Computed values

| compound | space group | theory | ⟨ω_p⟩ [eV] |
|---|---|---|---|
| Cu2P2Y | P-3m1 | r2SCAN, from the Fermi surface | 4.78 |
| BaPd2Sc | Pmmn | r2SCAN+rVV10, from the Fermi surface | 3.11 |
| AlMg2Zn3 | R-3m | r2SCAN, from the Fermi surface | 6.74 |
| Bi5O2S5 | C2/m | r2SCAN, from the Fermi surface | 1.76 |
| CoGa8Li2 | P4/mmm | r2SCAN, from the Fermi surface | 6.37 |
| Pt2ScSi | Cmcm | r2SCAN, from the Fermi surface | 3.73 |
| Hf3Si2 | P4/mbm | r2SCAN, from the Fermi surface | 3.55 |
| Ba2Bi4Cd3 | Cmce | r2SCAN+rVV10, from the Fermi surface | 2.85 |
| CNbV2 | Cmmm | r2SCAN, from the Fermi surface | 3.95 |